r2SCAN+rVV10 gives one triplet O2 molecule in SiO₂ (amorphous) (remark: a learned potential made the glass; the search can miss sites where the gas takes an electron or reacts) a median of E_TS − E_gas for permeation over 5 cells (TS: highest point of the easiest path through the glass, gas: free-gas reference state) of 0.45 eV, a median ZPE-corrected permeation barrier over 5 cells, from the free gas to the highest point of the easiest path through the amorphous network of 0.50 eV, a migration barrier from the lowest-energy site to the highest saddle point on the most favorable path through the glass, median across 5 simulation cells of 0.75 eV and a ZPE-corrected diffusion barrier (highest point on the lowest-barrier path through the glass, relative to the most stable site, median of 5 cells) of 0.78 eV.
r2SCAN on r2SCAN+rVV10 geometries gives one NO molecule in Si₂₇C₁₈O₄₅H₅₄ model of organosilicate glass (SiCOH) with a methyl-to-silicon ratio of 2:3 (diffusion bottleneck in a single cell, its center 1.87 Å from the closest atom of the guest-free glass, closest contact d(O–H) = 2.32 Å) (remark: not checked against measurements; the glass is a bond-switching model; the search can miss sites where the gas takes an electron or reacts) an overall permeation barrier along the optimal minimum-energy path (MEP) through the glass, referenced to the isolated gas species of 0.53 eV and a diffusion activation energy E_D (maximum along the most favourable pathway through the glass, measured from the most stable site) of 0.59 eV.